rearranged form of bare monoclinic ZrO2(001), after replacing 5.6 O per nm² by 2 Br each, reaction O(surface) + 2 HBr(g) → 2 Br(surface) + H2O(g), 1.07 nm² cell
functional: rev-vdW-DF2//r²SCAN+rVV10
remark: not checked against measurements; a rebuilt layer, which a real surface needn't reach
mean reaction energy (from zero up to this coverage): -1.09 eV
mean reaction energy (from 2.8 per nm² up to this coverage): -0.51 eV

HF-adsorbed fluorinated m-HfO2(-111) (rearranged, with surface F, 0.8 HF/nm²), reaction HF(g) → HF(surface, split or whole), A = 1.31 nm² per surface cell
functional: rev-vdW-DF2//r²SCAN+rVV10
remark: not checked against measurements; a rebuilt layer, which a real surface needn't reach
mean reaction energy (from zero up to this coverage): -0.94 eV

hydroxylated anatase TiO2(001), with 4.7 terminal OH per nm², after replacing 4.7 OH per nm² by Cl, reaction OH(surface) + HCl(g) → Cl(surface) + H2O(g), 1.28 nm² cell
functional: r²SCAN+rVV10
remark: not checked against measurements
mean reaction energy (from 3.1 per nm² up to this coverage): 0.06 eV

Pd(111) surface carrying 5.1 adsorbed oxygen atoms per nm², with no termination before adsorption, reaction 1/2 O2(g) → O(surface), A = 0.79 nm² per surface cell
functional: rev-vdW-DF2//r²SCAN+rVV10
remark: r2SCAN+rVV10 missed its lab check; a rebuilt layer, which a real surface needn't reach; its electronic state is in doubt; r2SCAN+rVV10's magnetism here may be an artefact
mean reaction energy (from zero up to this coverage): -1.29 eV
mean reaction energy (from 3.8 per nm² up to this coverage): -0.94 eV

rearranged OH-bearing amorphous Ta2O5 surface at an adsorbed HCl coverage of 6.3 nm⁻², reaction HCl(g) → HCl(surface, split or whole), A = 1.27 nm² per surface cell
functional: RPBE//r²SCAN+rVV10
remark: not checked against measurements; a rebuilt layer, which a real surface needn't reach; one patch of a glass that a learned potential made; the starting surface has a lower form
mean reaction energy (from zero up to this coverage): -0.33 eV
mean reaction energy (from 4.7 per nm² up to this coverage): 0.08 eV

Rh(100) surface carrying 7.0 adsorbed sulfur atoms per nm², with no termination before adsorption, reaction 1/2 S2(g) → S(surface), A = 1.15 nm² per surface cell
functional: rev-vdW-DF2//r²SCAN+rVV10
remark: r2SCAN+rVV10 missed its lab check; its electronic state is in doubt; r2SCAN+rVV10's magnetism here may be an artefact
mean reaction energy (from zero up to this coverage): -3.51 eV
mean reaction energy (from 3.5 per nm² up to this coverage): -3.34 eV

Ge(111), with one H on each top Ge atom, after adsorbing 1.6 O per nm², reaction 1/2 O2(g) → O(surface), 1.25 nm² cell
functional: HSE06//r²SCAN+rVV10
remark: r2SCAN+rVV10 missed its lab check on metals
mean reaction energy (from zero up to this coverage): -2.48 eV
mean reaction energy (from 0.8 per nm² up to this coverage): -2.51 eV

hexagonal La2O3(0001), originally bare, after O-to-Cl substitution of 7.5 O per nm² at 2 Cl per replaced O, reaction O(surface) + Cl2(g) → 2 Cl(surface) + 1/2 O2(g), A = 1.20 nm² per surface cell
functional: r²SCAN+rVV10
remark: not checked against measurements; a rebuilt layer, which a real surface needn't reach
mean reaction energy (from zero up to this coverage): -2.25 eV

initially pristine α-MoO3(010) with HCl adsorbed at 10.8 nm⁻², reaction HCl(g) → HCl(surface, split or whole), A = 1.29 nm² per surface cell
functional: rev-vdW-DF2//r²SCAN+rVV10
remark: not checked against measurements; a rebuilt layer, which a real surface needn't reach; the slab may be too thin
mean reaction energy (from zero up to this coverage): -0.36 eV
mean reaction energy (from 7.0 per nm² up to this coverage): -0.33 eV

bare tetragonal SrTiO3(001), TiO2-ended, after 2.5 O per nm² were each replaced by 2 Br, reaction O(surface) + Br2(g) → 2 Br(surface) + 1/2 O2(g), A = 1.21 nm² per surface cell
functional: RPBE//r²SCAN+rVV10
remark: not checked against measurements; a rebuilt layer, which a real surface needn't reach
mean reaction energy (from zero up to this coverage): 0.02 eV

initially bare cubic TaN(100), after replacing 7.8 N per nm² by 2 O each, reaction N(surface) + 2 H2O(g) → 2 O(surface) + NH3(g) + 1/2 H2(g), 0.77 nm² cell
functional: r²SCAN+rVV10
remark: not checked against measurements; a rebuilt layer, which a real surface needn't reach; r2SCAN+rVV10's magnetism here may be an artefact; the slab may be too thin; the starting surface has a lower form
mean reaction energy (from zero up to this coverage): -2.91 eV
mean reaction energy (from 5.2 per nm² up to this coverage): -1.86 eV

4H-SiC(0001), with one H on each top Si atom, after replacing 12.2 H per nm² by Cl, reaction H(surface) + 1/2 Cl2(g) → Cl(surface) + 1/2 H2(g), 0.98 nm² cell
functional: RPBE//r²SCAN+rVV10
remark: r2SCAN+rVV10 missed its lab check on metals; a rebuilt layer, which a real surface needn't reach; on the hexagonally stacked one of this polytype's two terraces
mean reaction energy (from zero up to this coverage): -0.91 eV